When an O atom (neighbours Zn at 1.98 Å (which has 4 O), In at 2.05 Å (4 O), In at 2.07 Å (5 O); 2.35 Å from the defect) at an O vacancy (charge +2; the missing O was bonded to 2 In and 2 Zn; nearest metals In at 2.4 Å, In at 2.5 Å, Zn at 2.6 Å, Zn at 2.6 Å and Zn at 3.4 Å) in amorphous indium zinc oxide with an atomic In:Zn ratio of 1:5 is calculated with LAK ΔSCF on r2SCAN geometries (remark: not checked against measurements; a learned potential made the glass; without the cell's charged background, about 0.2 eV higher per unit of positive charge), the core-level O 1s binding-energy shift (relative to its element's mean in the defect-free film) is 0.40 eV. When an O atom (in a molecule with no bond to the surface; bonded to C; one of 6 alike) of intact adsorbed Mo(CO)6 on amorphous HfO2 with 6.7 OH per nm² (coverage 0.84 per nm²) is calculated with r2SCAN ΔSCF on r2SCAN+rVV10 geometries (remark: not checked against measurements; one small patch, and a learned potential made the glass), the core-level O 1s binding-energy shift (relative to O bonded to C in gaseous hexacarbonylmolybdenum) is -1.00 eV, the initial-state part of the O 1s shift (relative to O bonded to C in gaseous hexacarbonylmolybdenum) is 0.04 eV and the final-state (screening) part of the O 1s shift (relative to O bonded to C in gaseous hexacarbonylmolybdenum) is -1.04 eV.